We ran HSE06 on a Ga atom (bonded to 5 O at 1.79 to 2.21 Å; 1.0 Å into the amorphous InGaZn4O7 from the interface) in a stack of amorphous Al2O3 film on amorphous InGaZn4O7 (remark: one small model of the interface) and found that its intrinsic-atomic-orbital (IAO) charge of Ga (ground state) is 1.06 e.
When the reaction GaCH3(g) + NH2* → NH(GaH(CH3))* (insertion in a surface bond) at a surface Ga atom on H-terminated GaN(0001) apart from the reaction site (H coverage of 3/4 monolayer, adjacent Ga-H group, surface supercell of 1.05 nm²) is calculated with transition-state theory on ωB97M-V//r²SCAN+rVV10 (remark: not checked against measurements; a higher saddle may lie on the way; the surface rearranged as it relaxed), the log10 of the rate of crossing the barrier in s⁻¹ (from the gas at 1 Torr, per free site, 1100 °C) is 1.6, the log10 of the rate constant of crossing the barrier in s⁻¹ (from the adsorbed state, 700 °C) is -1.4, the log10 of the rate constant of crossing the barrier in s⁻¹ (from the adsorbed state, 900 °C) is 1.0 and the log10 of the rate constant of crossing the barrier in s⁻¹ (from the adsorbed state, 1100 °C) is 2.7.
We ran PBE0-D3(BJ)//ωB97X-D3(BJ) on the gas-phase abstraction Cu(iPr-amd) + H → Cu(CH3CH(CH3)NC(CH2)NCH(CH3)CH3) + H2 (iPr-amd: N,N'-diisopropylacetamidinate) (remark: the same calculation in ωB97M-V missed its lab check on transition metals' reaction enthalpies) and found that its reaction enthalpy at 298 K is -27.0 kJ/mol.
We ran HSE06 on C on Si's site next to Pt on Si's site in diamond cubic Si [Fd-3m] (charge -1, spin 1/2, about Cs symmetry, nucleus: Si with 4 Si at 2.35 to 2.39 Å, 5.44 Å from the atom with the most spin) (remark: the isotropic part lacks core polarization) and found that its principal ²⁹Si hyperfine value (smallest in size) is -31.4 MHz, its principal ²⁹Si hyperfine value (middle in size) is -31.5 MHz and its principal ²⁹Si hyperfine value (largest in size) is -37.8 MHz.
We ran r²SCAN+rVV10 on a 5-atom cluster of copper on an α-cristobalite SiO2(101) slab terminated with 4.9 single silanols nm⁻² (not reacted with the substrate) (remark: this method missed its lab check; may include a change of the surface itself; the flat form isn't level) and found that its energy of the heaped or upright form less the flat-lying form is 0.03 eV.
When the reaction Rh(C2H4)2(acac)(g) + 18 O3(g) → Rh(s) + 9 CO2(g) + 11/2 H2(g) + 18 O2(g) + 2 H2O(g) (acac: acetylacetonate) is calculated with rev-vdW-DF2 (remark: this method missed its lab check, putting depositions too far uphill), the electronic reaction energy is -59.52 eV, the reaction free energy with each gas at 1 bar (200 °C) is -70.24 eV, the reaction free energy with each gas at 1 bar (300 °C) is -72.33 eV and the reaction free energy with each gas at 1 bar (400 °C) is -74.39 eV.
When N_O in amorphous In-Ga-Zn-O (In:Ga:Zn = 10:1:1) (on a fourfold-coordinated O site with In neighbors at 2.09, 2.15, 2.26 and 2.42 Å in the defect-free host) is calculated with HSE06 (remark: a learned potential made the glass; not checked against measurements, and a related check on crystals missed; a single hole may be bound too weakly; one site in one model; includes a lasting rearrangement of the glass), the transition level below conduction band (+1/0) is 0.13 eV and the transition level above valence band (+1/0) is 1.90 eV.
We ran r2SCAN on interstitial H in ZrSi2 [Cmcm] (most stable site, H next to 2 Si and 2 Zr) and found that its Bader charge of H is -0.67 e and its Bader volume of H is 5.1 Å³.
When Li/Hf co-substituted wurtzite AlN with cation-site fractions of 8.33% Li and 16.7% Hf (0 GPa, Al36Hf8Li4N48 quasirandom supercell, single configuration) is calculated with r²SCAN+rVV10, the mean Bader charge of Al is 2.50 e, the mean Bader charge of Hf is 2.33 e, the mean Bader charge of Li is 0.88 e and the mean Bader charge of N is -2.33 e.
We ran CCSD(T)//ωB97X-D3(BJ) on the gas-phase dissociative electron attachment e⁻ + MgH(OiPr) → Mg(OiPr) + H⁻ (remark: not checked against measurements) and found that its thermochemical threshold energy at 0 K is 2.24 eV.
When a C atom (in C4H12N, which has no bond to the surface; bonded to 2 H, N and C) of reacted BuNH2 (turned into C4H12N (with H from the slab, with no bond to the surface)) on TiO2(001) (anatase, hydroxylated, terminal OH at 4.7 nm⁻²) (adsorbed at a surface density of 0.78 × 10¹⁴ per cm²) is calculated with r²SCAN ΔSCF on r²SCAN+rVV10 geometries (remark: the real surface's full reconstruction is left out; other products may be lower), the core-level C 1s binding energy (from the vacuum level of the adsorbate-free surface, calibrated to one measured line) is 292.21 eV.
When Ru(EtCp)2 adsorbed on bare monoclinic ZrO2(-111) (molecular adsorption, coverage 0.75 nm⁻²) is calculated with HSE06-D3//r²SCAN+rVV10 (remark: not checked against measurements), the adsorption energy (negative if bound) is -1.46 eV.
We ran r2SCAN on an In atom (with a share of the trapped electrons; neighbours O at 2.17, 2.30, 2.33, 2.36 and 2.43 Å; nearest metal Ga at 2.76 Å; 2.96 Å from the defect) at interstitial H (charge -1; as a hydroxyl; nearest metals Zn at 2.5 Å, Ga at 2.8 Å, In at 2.8 Å, In at 3.0 Å and In at 3.0 Å) in In-Ga-Zn oxide (amorphous, 2:1:1 metal atomic ratio) (remark: not checked against measurements; a learned potential made the glass; it may ionize in a larger cell; metals trap two of the electrons, and in HSE06 such forms are almost never as stable as charge +1; without the cell's charged background, about 0.2 eV higher per unit of positive charge; with the core hole its sign may differ) and found that its initial-state In 1s binding-energy shift (relative to its element's mean in the defect-free film) is 0.37 eV and its initial-state In 1s binding-energy shift (relative to the same atom without the defect) is 0.08 eV.
We ran r²SCAN+rVV10 on a (001)-oriented SrMoO3/P4mm-BaTiO3/SrMoO3 heterostructure with MoO2-terminated electrodes under short-circuit boundary conditions (17 cation planes thick, ending in BaO, cubic perovskite SrMoO3 strained to fit the film, abrupt single-domain model, at the interface that the polarization points toward) (remark: not checked against measurements) and found that its areal density of contacts from the film's Ba to the electrode's Mo is 25.4 per nm², its shortest length of contacts from the film's Ba to the electrode's Mo is 3.48 Å, its mean length of contacts from the film's Ba to the electrode's Mo is 3.48 Å, its areal density of contacts from the film's Ba to the electrode's Sr is 6.4 per nm², its shortest length of contacts from the film's Ba to the electrode's Sr is 4.05 Å and its mean length of contacts from the film's Ba to the electrode's Sr is 4.05 Å.
We ran dielectric-dependent range-separated hybrid r²SCAN on oxygen occupying an interior nitrogen site in suspended monolayer MoSi2N4 (remark: depends on the cell's size; such values missed their lab check) and found that its transition level above valence band (0/-1) is 2.92 eV, its transition level below conduction band (0/-1) is -0.08 eV and its transition level relative to the vacuum level (0/-1) is -3.10 eV.
When a surface Hf atom (bonded to 6 O and H, and to C of the adsorbate; 1.5 Å below the adsorbate-free surface's top heavy atom) beside intact adsorbed HfCp(NMe2)3 on clean monoclinic HfO2(-111) slab (adsorbed at a surface density of 0.76 × 10¹⁴ per cm²) is calculated with PBEsol ΔSCF on r²SCAN+rVV10 geometries (remark: its lab check passed, but had no case like this; less sure for a transition metal in a compound), the core-level Hf 4f7/2 binding-energy shift (relative to the substrate's own line) is -0.02 eV.